Computed values

[r2SCAN] amorphous SiO2/largely crystalline HfO2 stack with an Ce–Ta oxide layer, 75% Ce and 25% Ta (remark: a learned potential made the glass): threshold-voltage change (ΔV_TH) = -0.373 V, added stack thickness Δt = 3.074 Å, formation energy E_f per cation (crystalline oxide reference) = 0.392 eV
[r2SCAN] amorphous SiO2/largely crystalline HfO2 stack with an Be–Ca oxide layer, 75% Be and 25% Ca (remark: a learned potential made the glass): threshold-voltage change (ΔV_TH) = -0.222 V, added stack thickness Δt = 1.351 Å, formation energy E_f per cation (crystalline oxide reference) = 0.127 eV